Calculated properties

We ran rev-vdW-DF2//r2SCAN+rVV10 on GaEt3 adsorbed on fluorinated rutile TiO2(110), with 5.2 terminal F and 5.2 bridging F per nm² (coverage 0.87 per nm², reacted: split into GaC4H10 (on F) and C2H5 (on F), 1 Ga-C bond opened) (remark: not checked against measurements; a self-trapped state could be lower; the gap nearly closes, so it's sensitive to the cell and method; depends on the slab's thickness; the surface is metastable, as it has a lower form) and found that its adsorption energy of the reacted state relative to the gas-phase molecule (negative if exothermic) is -1.95 eV.

We ran r2SCAN+rVV10 on HNMe2 adsorbed on α-quartz SiO2(10-10) with 7.6 vicinal silanols per nm² (non-dissociative adsorption, θ = 0.76 nm⁻²) (remark: at best metastable, as a reacted form is lower in r2SCAN+rVV10) and found that its shortest O-H···N hydrogen bond length, from surface H to acceptor N is 1.36 Å and its largest C-N bond length change upon adsorption is 0.019 Å.

When Au on Zr's site in monoclinic ZrO2 (space group P21/c) (charge -2, spin 1/2, about C1 symmetry, nucleus: Zr with 7 O at 2.07 to 2.30 Å, 3.05 Å from the atom with the most spin) is calculated with DD-PBE0 on HSE06 geometries, the N↑ − N↓ in the atom's Voronoi cell is -0.001 electrons.

When a surface N atom (bonded to H and 3 Ti, and to Al of the adsorbate; donating an H bond to N; 0.2 Å above the adsorbate-free surface's top heavy atom) beside intact adsorbed AlMe3 on NH-terminated TiN(111) (1 ML of NH on the sites of the next N layer) (adsorbed at a surface density of 1.08 × 10¹⁴ per cm²) is calculated with RPBE ΔSCF on r2SCAN+rVV10 geometries (remark: its lab check passed, but had no case like this; an idealized termination), the N 1s binding energy (referenced to the Fermi level, calibrated to one measured line) is 396.89 eV and the N 1s binding energy shift relative to the substrate peak is -0.33 eV.

We ran HISS on a nearest-neighbor V<sub>O</sub>–N<sub>O</sub> pair in monoclinic HfO<sub>2</sub> (O sites with 3 Hf ligands, mean bond length 2.08 Å, and 3 Hf ligands, mean bond length 2.08 Å, net spin moment 1 μB when the charge is +2 and 0 μB when it is +1, metastable geometry at charge +1) (remark: one charge is never the lowest (negative U); such values missed their lab check) and found that its E<sub>rel</sub> (q = +2, from the q = +1 geometry) is 1.30 eV, its S (q = +2, from the q = +1 geometry) is 39, its effective harmonic phonon energy of the q = +2 potential energy curve in the +2/+1 configuration coordinate diagram is 28 meV, its E<sub>rel</sub> (q = +1, from the q = +2 geometry) is 1.31 eV, its S (q = +1, from the q = +2 geometry) is 37 and its effective harmonic phonon energy of the q = +1 potential energy curve in the +2/+1 configuration coordinate diagram is 31 meV.

We ran r2SCAN+rVV10 on the band of the symmetric C-H stretch of CH3 bonded to N (mixed with the C-H stretch of CH2 bonded to C and N; one mode per cell) at the reacting site before the step N-Hf(NH2)(NEtMe)2* + NH3 → N-Hf(NH2)2(NEtMe)* + HNEtMe (earlier: Hf(NEtMe)4 binds at N-H and loses NEtMe as HNEtMe, then NH3 replaces the grafted group's NEtMe with NH2, releasing HNEtMe) on β-Si3N4(0001) with 6.0 NH2 and 6.0 NH per nm² (1.5 nm² cell) and found that its d<sub>avg</sub> of the bonds involved in the stretching mode is 1.103 Å, its Cartesian IFC between the bonded atoms in the bond direction is 26.7 eV/Å² and its contribution of the assigned motion to the band is 55 %.

We ran r2SCAN on a free-standing 1.7 nm thick (010) film of HfSi<sub>2</sub> (space group Cmcm) (11 atomic layers thick, Si surface and Hf subsurface layers 2.10 Å apart on each side before relaxation, [001] transport at 300 K, resolved by projection onto atom-centered spheres) and found that its layer-resolved ballistic conductance fraction (layer 1 from the top, Si plane) is 17.1 %, its layer-resolved ballistic conductance fraction (layer 2 from the top, Hf plane) is 16.3 %, its layer-resolved ballistic conductance fraction (layer 3 from the top, Si plane) is 2.8 %, its layer-resolved ballistic conductance fraction (layer 4 from the top, Si plane) is 2.3 %, its layer-resolved ballistic conductance fraction (layer 5 from the top, Hf plane) is 9.7 % and its layer-resolved ballistic conductance fraction (layer 6 from the top, Si plane) is 3.6 %.

When the reaction NiCp2* → Ni(cyclo[CCHCHCHCH])(Cp)* + H* on Ni/Si-terminated NiSi(010) (axes b < a < c) is calculated with RPBE//rev-vdW-DF2 (remark: may include a sideways shift of the top layer, which this method favours), the forward barrier E<sub>a</sub>,fwd, referenced to the adsorbed reactant is 1.12 eV and the transition-state energy relative to the gas-phase reactant is 0.23 eV.

When SiH3 adsorbed on Si-terminated TaSi2(10-12) precovered with 7.9 CH3 per nm² (1.53 nm² cell) is calculated with RPBE//rev-vdW-DF2 (remark: the same calculation in rev-vdW-DF2 missed its lab check on clean surfaces; the surface itself rearranges; the layer has a lower arrangement that the search missed), the reaction energy of formation from gaseous SiH<sub>4</sub> and gaseous H<sub>2</sub> is 0.31 eV and the weakening of adsorption relative to the clean surface (positive if weaker) is 0.68 eV.

When an O atom (bonded to 2 In and 2 Ga; 2.88 Å from the defect) at an O vacancy holding one H (charge +1; as H on metal; the missing O was bonded to 2 In and 2 Ga; nearest metals In at 1.9 Å, Ga at 2.0 Å, In at 2.1 Å, Ga at 2.9 Å and Ga at 3.6 Å) in amorphous In-Ga oxide (In:Ga = 2:1) is calculated with r2SCAN (remark: such values missed their lab check; a learned potential made the glass; includes a lasting rearrangement of the glass; the sign means little, as η is near 1), the electric quadrupole coupling constant C_Q of the O-17 nucleus is 1.54 MHz and the asymmetry parameter of the nuclear quadrupole interaction is 0.96.

We ran rev-vdW-DF2 on SiBr/Mo<sub>5</sub>Si<sub>3</sub>(110) (Si-terminated) and found that its minimum bond length from adsorbed-species silicon to surface molybdenum is 2.41 Å, its shortest Si-Si bond length at the adsorbate/surface interface is 2.64 Å and its r(Si–Br) within the adsorbate is 2.23 Å.

We ran r2SCAN on an O atom (bonded to 2 In and 1 Zn; 2.79 Å from the defect) at an O vacancy holding one H (charge -1; as H on metal; the missing O was bonded to 1 In, 1 Ga and 1 Zn; nearest metals Ga at 1.5 Å, In at 1.9 Å, Zn at 2.4 Å, Ga at 3.4 Å and Ga at 3.6 Å) in amorphous phase of In-Ga-Zn-O with 2:1:1 cation stoichiometry (remark: such values missed their lab check; a learned potential made the glass; it may ionize in a larger cell; metals trap two of the electrons, and in HSE06 such forms are almost never as stable as charge +1) and found that its electric quadrupole coupling constant C_Q of the O-17 nucleus is -3.94 MHz and its asymmetry parameter of the nuclear quadrupole interaction is 0.75.